Computed values

## Ba<sub>3</sub>Ti<sub>2</sub>S<sub>7</sub> (I4/mmm, No. 139)
DFT (r2SCAN) results
effective hole mass parallel to the ab plane: 0.74 m_0
hole effective mass along the c axis: 2.4 m_0